Computed values

rs-Ga₀.₇₅Sc₀.₂₅N with 4.17 cation% La (zero stress, one Ga₃₄Sc₁₂La₂N₄₈ special quasirandom structure (SQS)) was studied in r2SCAN+rVV10 (remark: not checked against measurements), where its lattice constant a equals 4.425 angstrom.
A surface Al atom (bonded to 3 N, and to Cl of the adsorbate; 0.1 Å below the adsorbate-free surface's top heavy atom) beside intact adsorbed SiMe3Cl on pristine AlN (101̄0) facet (adsorbed at a surface density of 1.08 × 10¹⁴ per cm²) was studied in PBEsol ΔSCF on r2SCAN+rVV10 geometries (remark: its lab check passed, but had no case like this; at best metastable, as a reacted form is lower), where its Al 2p3/2 relative binding energy (substrate line set to zero) equals 0.64 eV.
Within LAK with a full core hole on r2SCAN geometries, an O atom (neighbours Ga at 1.94 Å (which has 5 O), Zn at 2.02 Å (4 O), In at 2.11 Å (5 O), Zn at 2.27 Å (5 O)) in low-density a-InGaZnO₄ (ρ = 5.53 g/cm³) (non-defective cell, melt-quench realization 4, spectrum broadened by 1 eV, photon energies calibrated using the experimental ZnO peak) (remark: such values missed their lab check; a learned potential made the glass) is found to have an O K-edge XANES onset energy at σ = 0.25 Mb of 531.62 eV, a centroid energy of the O K-edge absorption spectrum between 528 and 548 eV of 538.40 eV, an O K-edge NEXAFS peak position (1st of 2) of 535.7 eV and an E_peak (O K-edge XAS, 2nd of 2 peaks) of 542.1 eV.
A Zn atom (neighbours O at 1.90, 1.94, 2.02 and 2.15 Å; nearest metal Ga at 3.05 Å; 6.2 Å from the defect) at an O vacancy holding one H (charge 0; as H on metal; the missing O was bonded to 1 Ga and 3 Zn; nearest metals Zn at 1.7 Å, Zn at 2.0 Å, Ga at 2.2 Å, Zn at 2.3 Å and Ga at 3.3 Å) in amorphous Ga-Zn-O with Ga:Zn = 1:1 was studied in r²SCAN (remark: a learned potential made the glass; this form is never the stable one in HSE06), where its spin-up minus spin-down s-electron count in the atomic PAW sphere equals 0.005 electrons, its p-electron spin moment of the atom within its PAW sphere equals 0.003 electrons and its d-orbital spin population in the atom's PAW sphere equals 0.002 electrons.
C6* (chain) → CCCCC* + C* on Si-terminated NiSi₂(111) (chain-C6: a chain of bare carbon atoms) was studied in optB88-vdW//rev-vdW-DF2 (remark: not checked against measurements; the surface itself rearranges), where its reaction energy E_rxn, non-interacting separate adsorbates equals 1.87 eV.
Within B2GP-PLYP-D3(BJ)//ωB97X-D3(BJ), the gas-phase dissociative electron attachment e⁻ + Cu(acac)(NH3) → Cu(acac)⁻ + NH3 (acac: acetylacetonato) (remark: not checked against measurements) is found to have a thermodynamic threshold (T = 0 K) of 0.96 eV.
the gas-phase reaction NbO(OEt)3 → NbO(OEt)2 + OEt was studied in a collision-limit estimate on r2SCAN-D4//PBE0-D3(BJ) (remark: not checked against measurements), where its log10(k∞,max/s⁻¹) at 200 °C equals -27.9, its log10(k∞,max/s⁻¹) at 300 °C equals -19.6 and its log10(k∞,max/s⁻¹) at 400 °C equals -13.7.
Within r2SCAN with half a core hole, an O atom (neighbours Zn at 1.92 Å (which has 4 O), Zn at 1.94 Å (4 O), In at 2.01 Å (4 O); 3.12 Å from the defect) at an O vacancy (charge +2; the missing O was bonded to 3 In; nearest metals In at 2.5 Å, In at 2.5 Å, In at 2.5 Å, In at 3.3 Å and Zn at 3.4 Å) in amorphous In-Ga-Zn-O (In:Ga:Zn = 2:1:2) (spectrum broadened by 1 eV, photon energies calibrated using the experimental ZnO peak) (remark: not checked against measurements; a learned potential made the glass; includes a lasting rearrangement of the glass) is found to have an absorption cross-section at the only O K-edge peak of 1.04 Mb.
Within PBE0-D3(BJ), the gas-phase reaction Hf(nPr)(OMe)3 → HfH(OMe)3 + propene (remark: not checked against measurements) is found to have an enthalpy of reaction at 298 K of 116.8 kJ/mol and a reaction entropy at a temperature of 298 K and a pressure of 1 bar of 159 J/(mol K).
Within scalar-relativistic ωB97M-V, the Kr + Hg system (two neutral atoms in free space) (lowest state found, impact parameter b = 0, vs. Ecm) (remark: not checked against measurements) is found to have a closest-approach distance at 1 eV of 2.587 angstrom, a closest-approach distance at 3 eV of 2.230 angstrom, a closest-approach distance at 10 eV of 1.848 angstrom, a closest-approach distance at 30 eV of 1.531 angstrom, a closest-approach distance at 100 eV of 1.216 angstrom and a closest-approach distance at 300 eV of 0.962 angstrom.
The reaction Si3H8(g) + H* → SiH3* + Si2H6(g) (exchange with a surface group; the molecule's Si atom gives one of its own H atoms to the leaving group, and takes the surface's) at a surface Si atom on H-terminated Si(001)-(2×1) under +3.0% in-plane strain (lateral cell area of 2.51 nm²) was studied in transition-state theory on ωB97M-V//r2SCAN+rVV10 (remark: not checked against measurements), where its common logarithm of the rate constant in s⁻¹ for the adsorbed reactant to cross the barrier at 800 °C equals 3.8 and its common logarithm of the rate constant in s⁻¹ for the adsorbed reactant to cross the barrier at 1000 °C equals 5.2.
Within r2SCAN+rVV10//rev-vdW-DF2, the bond scission of adsorbed CHCH₂CHC that gives CCH₂CHC* and H* on iridium (211) (remark: the same calculation in rev-vdW-DF2 missed its lab check) is found to have an energy barrier for the surface reaction from the adsorbed initial state of 0.16 eV.
an O vacancy near the interface of amorphous Al2O3 on amorphous InGa3Zn2O8 (6.7 Å into the amorphous InGa3Zn2O8 from interface 2, total charge 0, reaction: the O vacancy + H2 → 2 H on its cations) was studied in RPBE (remark: one path at one site in one model; not checked against measurements), where its activation barrier in the forward direction equals 1.16 eV, its Ea,rev equals 0.69 eV and its reaction energy, ΔE equals 0.47 eV.
The reaction [C4H7O2]* + MoCl5 → Cl* + [C4H7O2]MoCl4 at a full inhibitor layer of butanoic acid (bound by nPrCOOH + NH2* → C4H7O2* + NH3; 4.3 per nm²), less one molecule per cell, on a-Si₃N₄ with an areal density of 4.3 per nm² for NH₂ and 4.3 per nm² for NH (1.16 nm² supercell, gas pressure 10 Pa) was studied in transition-state theory on HSE06-D3(BJ)//r2SCAN+rVV10 (remark: not checked against measurements; an unconfirmed saddle; its edge-sharing tetrahedra may be unusually reactive; one patch of a glass that a learned potential made; the slab has a lower form; with estimated vibrations), where its log10 of the forward rate constant from the adsorbed state (s⁻¹) at 400 °C equals -4.0.
Within ωB97M-V//ωB97X-D3(BJ), the gas-phase reaction SOF⁻ → SF⁻ + O (remark: not checked against measurements) is found to have an E_diss at 0 K of 4.46 eV.
the aqueous oxidation of the Si-B bond of Si(OH)3-BH3⁻ (a cluster model of boron-doped silicon) by H2O2 (oxidation by a one-step mechanism, 1 mol dm⁻³ etchant, 3 explicit water molecules added) was studied in PBE0-D3(BJ)/SMD//B3LYP-D4 (remark: this method missed its lab check; the change with temperature is unreliable; B3LYP-D4 and ωB97M-V disagree, so the saddle may be misplaced), where its base-10 logarithm of the per-bond Eyring rate in s⁻¹ at 80 °C and an etchant concentration of 1 mol L⁻¹ equals -6.2.
the Σ43 (761)[-111] symmetric tilt grain boundary in fcc Al was studied in RPBE (remark: the same calculation in r2SCAN missed its lab check), where its grain boundary energy equals 0.375 J/m^2.
Bis(ethylcyclopentadienyl)ruthenium adsorbed on a full inhibitor layer of bis(dimethylamino)dimethylsilane (bound by SiMe2(NMe2)2 → SiC4H12N* + C2H6N*; 1.1 per nm²) on TiN(100) (clean surface) (slab cell with a surface area of 1.78 nm²) was studied in transition-state theory on r2SCAN+rVV10 (remark: not checked against measurements; with estimated vibrations), where its Arrhenius activation energy for molecular desorption (250 °C) equals 0.67 eV, its base-10 logarithm of the Arrhenius A factor for non-dissociative desorption in s⁻¹ at 250 °C equals 18.2, its log10 of the molecular desorption rate constant in s⁻¹ at 150 °C equals 10.2, its log10 of the molecular desorption rate constant in s⁻¹ at 250 °C equals 11.8 and its log10 of the molecular desorption rate constant in s⁻¹ at 350 °C equals 12.8.
a free-standing (100) film of 6 cation layers cut from rock salt (Fm-3m) ZnO (bare) was studied in r2SCAN+rVV10 (remark: not checked against measurements), where its surface stress σs parallel to the 3.01 Å side of the cell (+ tensile, − compressive) equals 4.21 N/m, its surface stress f⊥ (perpendicular to the 3.01 Å cell edge, positive for tension) equals 4.18 N/m and its surface shear stress magnitude along the 3.01 Å cell vector equals 0.00 N/m.
Within r2SCAN with HSE06 band edges, S on F's site in rutile MgF2 [P42/mnm] (remark: a further charge may be stable; this method missed its lab check) is found to have a lowest charge state that is stable of -1 e.
Within r2SCAN-D4//ωB97X-D3(BJ), the gas-phase dissociative electron attachment e⁻ + BH2(NEtMe) → BH2⁻ + NEtMe (remark: not checked against measurements; a ground state's spin is unsure) is found to have a thermodynamic threshold (T = 0 K) of 4.79 eV.
Pca2₁ HfO₂ with 6.25% Si on the cation sites (polar-phase (111) in-plane lattice, ε∥ = 0%, this phase in its lowest-energy epitaxial orientation, single quasirandom Hf₃₀Si₂O₆₄ supercell) was studied in LDA (remark: not checked against measurements), where its energy relative to the polar o-phase (Pca2_1) film equals 0.0 meV per formula unit.
the gas-phase reaction [InHMe2]2 → 2 InHMe2 was studied in CCSD(T)//PBE0-D3(BJ) (remark: not checked against measurements), where its ΔH_diss at 298 K equals 99.3 kJ/mol.
a freestanding HfO₂ membrane with (100) faces and 8 cation layers, derived from the tetragonal P42/nmc polymorph (indexed with a = 3.6 Å, b = 3.6 Å, c = 5.2 Å, coverage of 3 NH₃ per 37 Å² on each surface) was studied in r2SCAN+rVV10 (remark: not checked against measurements; some molecules are loosely bound and turn easily; sensitive to the arrangement of H; the k-mesh can miss a band edge), where its electron affinity Eea of the termination with the higher vacuum energy, using the bulk conduction band edge equals 0.29 eV and its χ (bulk CBM, lower-E_vac side) equals 0.23 eV.